First-principles data

Calculations on Ra4AsBr4 (C2/m) with r2SCAN+rVV10 yield a wavelength of the dip in R(λ) of 740 nm and a dip reflectivity R<sub>dip</sub> of 6 %.
Calculations on La2Pd2SbAs (P-6m2) with r2SCAN meta-GGA yield a wavelength of the dip in R(λ) of 480 nm and a dip reflectivity R<sub>dip</sub> of 39 %.
With r2SCAN meta-GGA, we obtain for cubic ScHfPtCu (F-43m) a wavelength of the dip in R(λ) of 410 nm and a dip reflectivity R<sub>dip</sub> of 26 %.
Calculations on monoclinic Mg<sub>8</sub>Pd<sub>2</sub>Ag (C2/m) with r2SCAN meta-GGA yield a wavelength of the dip in R(λ) of 710 nm and a dip reflectivity R<sub>dip</sub> of 65 %.